Simulation summary

C₃ClN in P2₁/m (at 4.5 GPa) was studied in HSE06+D3, where its calculated energy band gap equals 4.34 eV.

Within r²SCAN+D3(BJ), CH₄N₂S in P4/nmm is found to have a VRH shear modulus G of 8.60 GPa, a Hill Young's modulus EH of 22.96 GPa, an elastic modulus C11 of 31.18 GPa, an elastic modulus C12 of 12.76 GPa and an elastic modulus C13 of 18.71 GPa.

PbMg₂Se₂Te in Immm (uniaxial [001] strain of +0.75%) was studied in DFT (r2SCAN), where its average electron effective mass equals 0.32 m_e.

Within WC, ordered InAs₀.₂₅Sb₀.₇₅ in Amm2 (remark: doubtful: it includes the strain energy of another functional's geometry) is found to have an energy relative to the Pmm2 ordering of 5.686 meV per atom.

CV₂ in P3̄m1 ((112̄0) biaxial strain, ε = +2%) was studied in hybrid DFT (HSE06), where its calculated energy band gap equals 0.00 eV. When unstrained VC0.5 (alloy, orthorhombic, Pbcn) is measured, the band gap is 0 eV (a metal, no gap).

Within PET-OMat-S (machine-learned potential), Ga₆AlN₂As₅ in Cm is found to have an atomic volume of 19.6 Å3/atom.

cubic CsMnCl₃ ((001) biaxial strain, ε = +1.5%) was studied in DFT-LDA, where its maximum spin magnetic moment on a single atom equals 4.425 μ_B.

CuAl₂PS₂ in I4̄m2 was studied in hybrid DFT (HSE06), where its formation energy from the elements equals -0.87 eV per atom.

AgTlRuF₆ in F4̄3m was studied in SOGGA11, where its total magnetic moment per atom equals 0.22 μB/atom.

Within HSE06+D3(BJ), In4Sb2Se9 in Cm (on the lattice of Bi4Sb2Se9) is found to have a calculated minimum direct band gap of 1.069 eV.

Within DFT (PBEsol), MnPtCo₃Ni₃ in Amm2 ((010) biaxial strain, ε = +0.5%) is found to have an a-axis length of 3.605 Å, a length of lattice vector b of 6.975 Å, a c of 7.239 Å, a density of 11.00 g/cm³, a mean nearest-neighbour (NN) spacing of 2.480 Å and a shortest Mn–neighbor distance in the first coordination shell of 2.480 Å.

Pb₃Be₃S₂Se₄ in Cm was studied in DFT (r2SCAN), where its directional harmonic mean hole mass ⟨1/mh*⟩⁻¹ equals 0.614 m_e.

MnFeCo₃Ni₃ in C2/m was studied in SevenNet-0 (machine-learned potential), where its atomic volume equals 11.1 Å3/atom.

MgZn₃Se₂Te₂ in Cmm2 was studied in DFT (PBEsol), where its VRH shear modulus G equals 21.43 GPa, its Hill Young's modulus EH equals 56.51 GPa, its polycrystalline Poisson's ratio ν (Hill average) equals 0.318, its polycrystalline P-wave velocity equals 4.002 km/s and its S-wave velocity of the polycrystalline material equals 2.065 km/s.

Within DFT (r2SCAN), K₂LiAg₃V₂O₈ in P4̄ ((001) biaxial strain, ε = -2%) is found to have an a-axis length of 5.529 Å, a c of 7.681 Å, a density of 4.516 g/cm³, a mean nearest-neighbour (NN) spacing of 1.973 Å, a shortest Ag–neighbor distance in the first coordination shell of 2.259 Å and a longest Ag–X distance (X = first-shell neighbor) of 2.321 Å.

VNi in Pm3̄m was studied in DFT (PBEsol), where its average DOS within approximately ±0.2 eV of the Fermi level equals 1.715 states/eV per atom, its mean Fermi speed equals 2.627 10⁵ m/s, its spin polarisation near the Fermi level equals 7.01 % and its maximum spin magnetic moment on a single atom equals 0.732 μ_B.